| Formula | Symmetry | Case | Theory | Result |
|---|---|---|---|---|
| Hf$_2$OsBi | P4/mmm | - | r2SCAN meta-GGA | volumetric mass density 14.84 g/cm^3; cohesive energy per atom 6.04 eV/atom; density of states at the Fermi energy 0.729 per eV per atom |
| RbPb$_2$I$_4$Br | C2/m | - | HSE06 hybrid DFT | calculated minimum direct energy gap 2.75 eV; calculated electronic band gap E$_g$ with SOC included 2.17 eV |
| GdGe39AsSe32S7 | P1 | - | r2SCAN meta-GGA | volume 24.8 A^3/atom |
| Zr3Al | Pm-3m | (111) surface | r2SCAN meta-GGA | specific surface energy 1.81 J/m^2 |